compound & space group & case & method & remark & result \\
\hline
trigonal HfSSe & P3m1 & neutral Cu at an interstitial site, cell size N_atoms = 27 & PBE+D3(BJ) & doubtful & total spin magnetic moment of the cell 0.228 μ_B; largest local spin magnetic moment μ_spin 0.016 μ_B \\
monoclinic Mo4Se4TeS3 & Cm & substitutional Sb impurity at the Se site (site 1 of 4), 1/8 substitution & LDA & doubtful & total spin magnetic moment of the cell 0.049 μ_B; largest local spin magnetic moment μ_spin 0.008 μ_B \\
rhombohedral Zn2CdMgO4 & R3m & substitutional P impurity at the O site (next to 3 Cd and 1 Zn), dopant: P, 6.25% & PBE+D3 & doubtful & total spin magnetic moment of the cell 0.338 μ_B; largest local spin magnetic moment μ_spin 0.176 μ_B \\
rhombohedral LaRbS2 & R-3m & substitutional P impurity at the S site, 1/14 substitution & r2SCAN & - & total spin magnetic moment of the cell 1 μ_B \\
rhombohedral AlGa2InO6 & R3 & substitutional Cd impurity at the In site, 1/4 substitution & PBE & - & total spin magnetic moment of the cell 1 μ_B; largest local spin magnetic moment μ_spin 0.103 μ_B \\
cubic aluminum antimonide & F-43m & neutral Al on the Sb site, cell size N_atoms = 32 & PBEsol & doubtful & total spin magnetic moment of the cell 0.211 μ_B; largest local spin magnetic moment μ_spin 0.013 μ_B \\
hexagonal Na3Bi & P63/mmc & neutral Na vacancy (11-fold site), 24-atom cell & r2SCAN & doubtful: the moment doesn't fit the electron count, so bands are partly filled on this k-mesh & total spin magnetic moment of the cell 0.511 μ_B; largest local spin magnetic moment μ_spin 0.043 μ_B \\
zircon-type BTaO4 & - & substitutional W impurity at the Ta site, 1/6 substitution & PBEsol & - & total spin magnetic moment of the cell 0.999 μ_B \\
orthorhombic boron nitride & Cmc21 & substitutional Si impurity at the N site, +1.6% biaxial strain in the (11-20) plane, 1/16 doping & PBEsol & - & total spin magnetic moment of the cell 0.999 μ_B; largest local spin magnetic moment μ_spin 0.182 μ_B \\
trigonal AlInAsP & P3m1 & substitutional Sn impurity at the As site, 1/9 substitution & r2SCAN & doubtful: the moment doesn't fit the electron count, so bands are partly filled on this k-mesh & total spin magnetic moment of the cell 0.501 μ_B; largest local spin magnetic moment μ_spin 0.111 μ_B \\
rhombohedral LuAP & R3c & neutral Lu vacancy, cell size N_atoms = 40 & r2SCAN & - & total spin magnetic moment of the cell 3 μ_B; largest local spin magnetic moment μ_spin 0.437 μ_B \\
MoW2S3Se3 & - & substitutional I impurity at the Se site (site 3 of 3) in a sheet, dopant: I, 16.7% & r2SCAN & - & total spin magnetic moment of the cell 1 μ_B; largest local spin magnetic moment μ_spin 0.669 μ_B \\
hexagonal aluminum monosulfide & P63mc & substitutional I impurity at the S site (site 1 of 4), 1/24 substitution & PBE+D3 & doubtful & total spin magnetic moment of the cell 0.375 μ_B; largest local spin magnetic moment μ_spin 0.013 μ_B \\
triclinic Cd3Mg2Te5 & P1 & substitutional Sb impurity at the Te site (site 5 of 5), 1/15 substitution & LDA & doubtful: the moment doesn't fit the electron count, so bands are partly filled on this k-mesh & total spin magnetic moment of the cell 0.537 μ_B; largest local spin magnetic moment μ_spin 0.162 μ_B \\
zinc-blende scandium nitride & - & substitutional Cd impurity at the Sc site, 1/16 substitution & mBJ & - & total spin magnetic moment of the cell 1 μ_B; largest local spin magnetic moment μ_spin 0.171 μ_B \\
orthorhombic Ti2ZrHfO8 & Cmm2 & substitutional P impurity at the O site (site 2 of 4), dopant: P, 6.25% & PBE & - & total spin magnetic moment of the cell 1 μ_B; largest local spin magnetic moment μ_spin 0.795 μ_B \\